Simulation summary

r²SCAN+rVV10 predicts that a surface Cu atom (bonded to 9 Cu, and to In of the adsorbate; level with the adsorbate-free surface's top heavy atom; one of 3 alike) beside intact adsorbed (3-dimethylaminopropyl)dimethylindium on bare Cu(111) (coverage 1.14 per nm²) (remark: partly dissociated, with a bond stretched by over 18%; at best metastable, as a reacted form is lower) has a shortest bond length Cu-Cu of 2.49 Å, a longest bond length Cu-Cu of 2.54 Å and a bond length Cu-In (to the adsorbate) of 2.82 Å.